Simulation summary

Compound	Space group	Functional	Cell volume per atom [Å³/atom]
Pu2C3-type Yb$_{2}$C$_{3}$	-	r2SCAN meta-GGA	14
cubic Sc$_{12}$Co$_{6}$Rh	Im$\bar{3}$	r2SCAN meta-GGA	18
tetragonal Ni$_{5}$PdSbTe$_{2}$	I4mm	r2SCAN meta-GGA	16
tetragonal Sc$_{4}$Ru$_{3}$Ag	P4/mmm	r2SCAN meta-GGA	17
tetragonal MnAgGa$_{2}$	P4/mmm	r2SCAN meta-GGA	15
tetragonal Y$_{2}$MnIr$_{4}$P$_{3}$	P$\bar{4}$m2	r2SCAN meta-GGA	16
orthorhombic KHgSbTe$_{3}$	Cmc2$_{1}$	r2SCAN+rVV10	33
VW2Mo3	Cmmm	r2SCAN meta-GGA	15
Hf3Zr3GeSb2	P-62m	r2SCAN meta-GGA	21
trigonal Sr$_{6}$N$_{3}$H$_{2}$Br	P$\bar{3}$m1	r2SCAN meta-GGA	21
rhombohedral CrMn$_{4}$Rh$_{10}$Ga$_{5}$	R$\bar{3}$m	r2SCAN meta-GGA	14
monoclinic Ce$_{2}$Tc$_{2}$Si$_{2}$C	C2/m	r2SCAN meta-GGA	18
monoclinic Li$_{2}$UHf$_{2}$S$_{6}$	C2/m	r2SCAN meta-GGA	20
monoclinic Tl$_{2}$PuTe$_{3}$	C2/m	r2SCAN+rVV10	35
Ba2Pd6GaAs	R-3m	r2SCAN meta-GGA	22
monoclinic TlIn$_{3}$Br$_{8}$	C2/m	r2SCAN+rVV10	37
rock-salt AmS	-	r2SCAN meta-GGA	24
tetragonal Ho$_{5}$Ga$_{3}$	P4/ncc	r2SCAN meta-GGA	25
C18H10CrO5	P-1	r2SCAN+rVV10	10
Ba6SnO2	C2/m	r2SCAN+rVV10	41
hexagonal Hf$_{6}$PtSn$_{2}$	P$\bar{6}$2m	r2SCAN meta-GGA	21
tetragonal SnSb$_{4}$O$_{12}$	I4/mmm	r2SCAN meta-GGA	13
cubic LiAc$_{2}$MnO$_{6}$	Fm$\bar{3}$m	r2SCAN+U	12
rhombohedral Sc$_{4}$Rh$_{2}$PdCu	R$\bar{3}$m	r2SCAN meta-GGA	17
tetragonal Ta$_{5}$Mn$_{4}$P$_{4}$	I4/m	r2SCAN meta-GGA	14
Y2NbRuSi2	P-4m2	r2SCAN meta-GGA	20
monoclinic BaSnTe$_{2}$	P2$_{1}$/c	r2SCAN+rVV10	37
DyYN2	P4/mmm	r2SCAN meta-GGA	15
monoclinic Sc$_{4}$BBr$_{3}$Cl$_{2}$	C2/m	r2SCAN meta-GGA	23
Ti4V9	R-3m	r2SCAN meta-GGA	15
monoclinic Tl$_{2}$AgUBr$_{8}$	P2/m	r2SCAN+U	39
tetragonal Cr$_{3}$Pt$_{12}$In	P4/mmm	r2SCAN meta-GGA	15